Pd$_{3}$Sn [Fm$\bar{3}$m, cubic] by HSE06 hybrid DFT (remark: doubtful: it includes the strain energy of another functional's geometry) => formation energy -0.65 eV/atom
MnRhCoGe [F$\bar{4}$3m, cubic] by DFT-LDA => formation energy -0.21 eV/atom
RuAs4 [C2221] by DFT (PBEsol) => formation energy -0.19 eV/atom
Ta$_{2}$WO$_{8}$ [Cm, monoclinic] by DFT-LDA (remark: doubtful: it includes the strain energy of another functional's geometry) => formation energy -2.91 eV/atom
C28H14Cl2N4 [P-1] by DFT-LDA (remark: doubtful: it includes the strain energy of another functional's geometry) => formation energy 0.02 eV/atom
BaGa$_{2}$GeO$_{6}$ [R3, rhombohedral], R3 order with 33% unlike pairs by HSE06 hybrid DFT => formation energy -2.08 eV/atom
MnNi$_{6}$Zn [P$\bar{6}$m2, hexagonal] by r2SCAN meta-GGA => formation energy -0.13 eV/atom
CoPt6Fe5 [Cmmm] by PET-OMat-S (machine-learned potential) => formation energy -0.22 eV/atom
CrBiS2 [R-3m] by r2SCAN meta-GGA => formation energy -0.77 eV/atom
LaYCN$_{2}$O$_{2}$ [P3m1, trigonal] by DFT (PBEsol) => formation energy -2.18 eV/atom
V2TiMoS8 [Pmm2] by r²SCAN+D3(BJ) => formation energy -1.14 eV/atom
K$_{2}$BaMnV$_{2}$O$_{8}$ [P$\bar{3}$m1, trigonal] by N12 (remark: doubtful: it includes the strain energy of another functional's geometry) => formation energy -2.27 eV/atom
Ti$_{8}$Mn$_{3}$Ag [P4/mmm, tetragonal] by WC => formation energy -0.14 eV/atom
GeSbTe$_{3}$ [R$\bar{3}$, rhombohedral] by r²SCAN+D3(BJ) => formation energy -0.11 eV/atom
Y$_{2}$NbCu$_{6}$ [P6/mmm, hexagonal] by HSE06 hybrid DFT (remark: doubtful: it includes the strain energy of another functional's geometry) => formation energy 0.01 eV/atom
AlNbCN [P4/mmm] by DFT (PBEsol) => formation energy -0.68 eV/atom
Sr$_{4}$In$_{4}$AsP$_{3}$ [Pm, monoclinic] by DFT (PBEsol) => formation energy -0.75 eV/atom
Hf$_{3}$Ni$_{2}$Si$_{3}$Ge [Cm, monoclinic] by DFT-LDA (remark: doubtful: it includes the strain energy of another functional's geometry) => formation energy -0.80 eV/atom
Au$_{3}$Cu$_{3}$Sn$_{2}$ [Pmmm, orthorhombic] by r2SCAN meta-GGA => formation energy 0.04 eV/atom
Pt3Au3NiSn [Amm2] by r2SCAN meta-GGA => formation energy -0.07 eV/atom
Cs2RhCl5 [P4/mmm] by revTPSS (remark: doubtful: it includes the strain energy of another functional's geometry) => formation energy -1.35 eV/atom
NiVO$_{4}$ [C2/m, monoclinic] by DFT (PBEsol) (remark: doubtful) => formation energy -1.68 eV/atom
germanium dioxide [Pbca, orthorhombic] by DFT (PBEsol) => formation energy -1.73 eV/atom [measured: GeO2 (phase not stated): formation enthalpy = -538 kJ/mol (298 K)]
BaFeNiP$_{2}$O$_{8}$ [R3, rhombohedral] by OFR2 (remark: doubtful: it includes the strain energy of another functional's geometry) => formation energy -2.10 eV/atom